Simulation summary

formula & symmetry & functional & ρλ along the worst axis [×10⁻¹⁶ Ω m²] \\
\hline
Sc3S2 & R-3c & DFT-r2SCAN & 24.3 \\
Li$_{5}$Au$_{6}$Sn & Immm & DFT-r2SCAN & 20.8 \\